Simulation summary

## monolayer Sb$_{2}$Te$_{2}$Se stacked on monolayer HfS$_{3}$
r2SCAN+rVV10 results
binding energy: 15.78 meV/Å²
spacing: 3.537 Å
interface dipole: -0.009 eV

## R-3m YOF(0001) on P41212 SiO2(101)
r2SCAN+rVV10 results
shortest distance across: 1.60 Å
interface dipole: -2.79 eV

## a-Hf$_{0.8}$Mg$_{0.2}$O$_{1.8}$ in contact with MoSe$_{2}$ monolayer
r2SCAN with hybrid band edges results
remark: a learned potential made the glass; this method failed its lab check
electron barrier: 2.124 eV
hole barrier: 2.266 eV

## GaAs0.8125P0.1875/GaAs on GaP0.875Sb0.125(001)
HSE06 with spin–orbit coupling results
electron barrier from the first layer into the second: -0.093 eV
hole barrier from the first layer into the second: -0.118 eV
theoretical first layer's gap: 1.636 eV
theoretical second layer's gap: 1.425 eV

## Fm-3m CrN (100) covered by Fm-3m Ir (100)
r2SCAN+rVV10 results
remark: this method failed a lab check: work of separation
work of separation: 2.86 J/m²

## crystalline Cr$_{3}$Hf in contact with a-HfO$_{2}$, interfacial oxygen 2 nm⁻²
r2SCAN results
remark: a learned potential made the glass
work function of the parted electrode: 3.899 eV
unrelaxed work of separation: 3.687 J/m²

## Cmc2$_{1}$ K$_{2}$Se$_{3}$ (110) covered by P-6c2 BaTiSi$_{3}$O$_{9}$ (0001)
r2SCAN+rVV10 results
work of separation: 0.55 J/m²
shortest distance across: 2.48 Å
interface dipole: 0.63 eV

## Pmn2$_{1}$ Cu$_{3}$AsS$_{4}$ (110) covered by I4$_{1}$/amd WB (001)
r2SCAN+rVV10 results
shortest distance across: 1.86 Å
interface dipole: -0.27 eV

## P-3m1 MgAl$_{2}$C$_{2}$ (10-11) covered by F-43m SiGe (110)
r2SCAN+rVV10 results
work of separation: 1.43 J/m²
shortest distance across: 1.85 Å
interface dipole: 1.67 eV

## ZnSSe (Se fraction 0.5625)/ZnSSe (Se fraction 0.3125) heterostructure, strained to ZnS$_{0.4375}$Se$_{0.5625}$ (001)
HSE06 with spin–orbit coupling results
electron barrier from the first layer into the second: 0.019 eV
hole barrier from the first layer into the second: 0.145 eV
theoretical first layer's gap: 2.693 eV
theoretical second layer's gap: 2.857 eV

## TaSi$_{2}$ on top of 3C-SiC (001)
r2SCAN results
interface energy: 2.93 J/m²

## Fm-3m ZrO$_{2}$ (110)/Pnma YAlO$_{3}$ (100) interface
r2SCAN+rVV10 with HSE06 band edges results
valence offset (film less substrate): 1.29 eV
conduction offset (film less substrate): -1.07 eV

## a-Al$_{0.9}$Zr$_{0.1}$O$_{1.13}$N$_{0.28}$ in contact with GaN
dielectric-dependent PBE0 results
remark: a learned potential made the glass
theoretical insulator gap: 5.845 eV

## Cu (111)/Pt-terminated PtCoO$_{2}$ (0001) (delafossite type)
r2SCAN+rVV10 results
spacing: 2.19 Å

## boron occupying Ge or Si lattice sites at the interface of Si$_{0.5}$Ge$_{0.5}$ on (001)-oriented silicon, 0.84×10¹⁴/cm²
r2SCAN results
remark: the alloy is an ordered stand-in
segregation energy (from the interior of Si): -0.15 eV
segregation energy (from the interior of Si0.5Ge0.5): 0.05 eV

## a-Al$_{0.7}$Si$_{0.3}$O$_{1.2}$N$_{0.3}$ in contact with 4H-SiC
r2SCAN with hybrid band edges results
remark: a learned potential made the glass
hole barrier: 2.246 eV